First-principles data

1. Co₂MnTi in P4/mmm: DFT-LDA μ_orb of the most magnetic element 0.033 μB